Calculated properties

crystal & symmetry & system & functional & result \\
\hline
B1 MgO & - & beryllium-for-magnesium substitution & DD-RSH-CAM & distance from the Be atom to its nearest neighbour, O (charge +2) 1.65 Å; displacement of the Be atom from the lattice site (charge +2) 0.63 Å; distance from the Be atom to its nearest neighbour, O (charge +1) 1.58 Å; displacement of the Be atom from the lattice site (charge +1) 0.75 Å; distance from the Be atom to its nearest neighbour, O (charge 0) 1.62 Å; displacement of the Be atom from the lattice site (charge 0) 0.68 Å \\
α-SnO & P4/nmm & Be on Sn's site & DD-RSH-CAM & distance from the Be atom to its nearest neighbour, O (charge 0) 1.56 Å; displacement of the Be atom from the lattice site (charge 0) 1.13 Å \\